First-principles data

Compound & Case & Method & Remark & Activation energy from the adsorbed state [eV] & Transition-state energy vs. reactants at infinite separation [eV] \\
\hline
hydroxylated anatase TiO2(001), with 4.7 terminal OH per nm² & etch step *Ti + *OH + HF(g) + HF(g) → *Ti-F + HF(g) + H2O(g) (HF turning OH into H2O, with a second HF as the proton's relay), cell area 1.28 nm² & r2SCAN+rVV10 & not checked against measurements & 0.31 & -0.99 \\